crystal & symmetry & theory & result \\
\hline
K$_{2}$NpPuSe$_{4}$ & P2/m, #10 & r2SCAN+rVV10 shifted to the HSE06 gap & long-wavelength limit of the optical refractive index n$_{∞}$ 2.40; electronic dielectric constant 5.76; n(589 nm) 2.64; long-wavelength refractive-index anisotropy 0.366; birefringence at a wavelength of 589 nm 0.594; energy at which direct absorption first reaches 1 per micrometre 1.78 eV \\
Ca$_{4}$Ni$_{3}$Zn & Pmm2, #25 & r2SCAN meta-GGA & free-carrier plasma energy without interband screening 3.10 eV; minimum Drude plasma frequency over polarization directions 1.95 eV; lowest plasmon energy 6.14 eV; negative of the ratio of the real to the imaginary part of the permittivity at 633 nm 0.23; solar absorptance of an opaque sample 42 %; fraction of daylight transmitted by a 10-nm-thick film 32 % \\
CoIr$_{3}$ & Pmm2, #25 & r2SCAN meta-GGA & average Co Bader charge 0.57 e; average Ir Bader charge -0.19 e \\
LaAuIn & Pnma, #62 & r2SCAN meta-GGA & average Bader volume of La 23.5 Å^3; average Bader volume of Au 29.6 Å^3; average Bader volume of In 23.9 Å^3 \\